Computed values

Q: What does PBEsol+D3 give for Al4P2AsSb (P3m1)?
A: The V/N is 23.1 Å³ per atom.